Calculations on CaCu4In8 (No. 139) with r²SCAN yield a ⟨V_Bader⟩(Ca) of 15.1 Å3, a ⟨V_Bader⟩(Cu) of 16.0 Å3 and a ⟨V_Bader⟩(In) of 22.7 Å3.